Computed values

## POCl₃ [No. 31]
r2SCAN+D3(BJ) results
median optical transition energy: 10.59 eV

## C₂N₂O₆S₂ [No. 15], at p = 6 GPa
HSE06+D3(BJ) results
calculated E_gap: 5.27 eV

## CdZnSSe [No. 186], (101̄0) biaxial strain, ε_∥ = +2%, ε_⊥ = 0
DFT-PBEsol results
strain energy: 7.622 meV atom⁻¹
average in-plane stress (tensile positive): 2.665 GPa

## CuO [No. 131]
PBEsol+DMFT results
calculated E_gap: 2.28 eV

## Rh₂CoAl₂ [No. 139]
optB86b-vdW results
DOS within ~0.2 eV of E_F: 1.152 states/eV per atom
degree of spin polarisation around E_F: -63.90 %
maximum atom-resolved spin moment: 1.850 μ_B

## Hf2ZnAl [Amm2]
HISS+SOC results
remark: doubtful: it includes the strain energy of another functional's geometry
ΔE relative to Pmmm: -101.5 meV atom⁻¹

## alpha-MoB₂
PBEsol+DMFT results
largest screened d-shell local moment in the paramagnetic phase: 0.143 μ_B
largest unscreened (instantaneous) d-shell local moment: 1.745 μ_B
mass enhancement m*/m: 1.137

## GeSi₂ [No. 164]
rSCAN results
calculated direct gap E_g,dir: 0.788 eV

## BeP₂ [No. 14], -0.5% isotropic strain within the (010) plane
DFT-PBEsol results
calculated direct gap E_g,dir: 0.908 eV

## MgRuIn [Amm2]
PET-MAD-S 1.6 (machine-learned potential) results
remark: without LO-TO splitting
highest phonon wavenumber at q = 0 (without LO–TO splitting): 327 cm^-1

## Cd₂SnCuSe₄ [No. 44]
DFT (LDA) results
remark: doubtful: it includes the strain energy of another functional's geometry
heat of formation: -0.07 eV atom⁻¹

## Ag₁₀Au₂In₃Bi [No. 47]
DFT-r2SCAN results
unit-cell edge length a: 5.924 angstrom
unit-cell edge length b: 5.964 angstrom
c-axis length: 8.578 angstrom
density: 11.10 g cm⁻³
average nearest-neighbor distance ⟨d_NN⟩: 2.937 angstrom

## Ag₂Cu₄Pt [No. 44], +1.2% uniaxial strain parallel to [100]
DFT-r2SCAN results
unit-cell edge length a: 2.795 angstrom
unit-cell edge length b: 3.557 angstrom
c-axis length: 19.46 angstrom
density: 11.42 g cm⁻³
average nearest-neighbor distance ⟨d_NN⟩: 2.579 angstrom
shortest Ag nearest-neighbour distance: 2.657 angstrom

## V₇Mo [No. 123]
MS0 results
calculated E_gap: 0.00 eV

## Ti₃Pd₅ [No. 123]
DFT (LDA) results
DOS within ~0.2 eV of E_F: 0.708 states/eV per atom

## B2 TiRu [No. 221], +1.5% uniaxial strain parallel to [111]
v2-sregTM results
calculated E_gap: 0.00 eV
experiment: unstrained TiRu (B2, Pm-3m): band gap = 0 eV (a metal, no gap)

## Ge₄SSe₃ [No. 65]
DFT (LDA) results
remark: doubtful: it includes the strain energy of another functional's geometry
heat of formation: -0.25 eV atom⁻¹

## Mn₃FeV₂Al₂ [No. 69]
DFT-PBEsol results
remark: doubtful
softest optical mode frequency at q = 0 (negative if unstable): 175.0 cm^-1

## MoPt₃Co₂ [No. 187]
PBEsol+DMFT results
largest screened d-shell local moment in the paramagnetic phase: 1.406 μ_B
largest unscreened (instantaneous) d-shell local moment: 1.833 μ_B
mass enhancement m*/m: 3.307

## BaSrCrSnO₆ [No. 216], +1.5% isotropic strain within the (001) plane
MS0 results
magnetic moment: 0.20 μB per atom

## Ta₄VW₅ [No. 123]
DFT-PBEsol results
remark: without LO-TO splitting
highest phonon wavenumber at q = 0 (without LO–TO splitting): 301 cm^-1

## Pb₂Ga₂O₅ [No. 71]
DFT-r2SCAN results
electron band mass: 0.89 m_0

## Ga₂Al₄P₃Sb₃ [No. 25]
PET-MAD-S 1.6 (machine-learned potential) results
bulk modulus B_0: 63 GPa

## Ba3CdO4 [Cmmm]
MACE-MPA-0 (machine-learned potential) results
heat of formation: -2.17 eV atom⁻¹

## ScMg₃AlO₆ [No. 160]
rigid-ion Morse (force field) results
remark: without LO-TO splitting
highest phonon wavenumber at q = 0 (without LO–TO splitting): 790 cm^-1

## Mn₅Ir₄ [No. 139], at p = 3 GPa
DFT-PBEsol results
remark: not the ground state; doubtful
DOS within ~0.2 eV of E_F: 0.889 states/eV per atom
degree of spin polarisation around E_F: 9.58 %
maximum atom-resolved spin moment: 2.344 μ_B

## AlS [I4/mmm]
WC results
calculated direct gap E_g,dir: 1.254 eV

## Cd₂HgTe₃ [No. 156]
r2SCAN+D4 results
atomic volume: 34.9 Å³/atom

## TaIr₂Al₅ [No. 139], in the TaCo₂Al₅ lattice
DFT-PBEsol results
C33: 352.0 GPa
C44: 150.7 GPa
VRH Poisson's ratio: 0.265
polycrystalline longitudinal sound velocity: 6.361 km/s
transverse acoustic velocity v_T in polycrystalline form: 3.597 km/s
Debye characteristic temperature from elastic data: 500.7 K

## Mg₂Al₂O₅ [No. 194]
DFT-PBEsol results
remark: without LO-TO splitting
highest phonon wavenumber at q = 0 (without LO–TO splitting): 761 cm^-1

## MnRh₂In [No. 123], +1% isotropic strain within the (001) plane
SevenNet-0 (machine-learned potential) results
strain energy: 0.973 meV atom⁻¹
average in-plane stress (tensile positive): 1.086 GPa

## InAlAs₂ [No. 156], (112̄0) biaxial strain, ε_∥ = -3%, ε_⊥ = 0
DD-RSH-CAM results
calculated E_gap: 1.65 eV